[hybrid DFT (HSE06)] RbBeCl3 (Cmc21), +2.4% uniaxial strain along [001]: theoretical energy gap = 6.69 eV